r²SCAN gives a (11$\bar{2}$)-oriented surface of Ca$_{7}$Sc$_{2}$O$_{10}$ (C2/m) a surface energy of 0.79 J/m².
r²SCAN predicts that Hf$_{8}$Tl$_{2}$Al$_{2}$N$_{5}$ (P$\bar{3}$m1) has a bulk modulus of 154 GPa.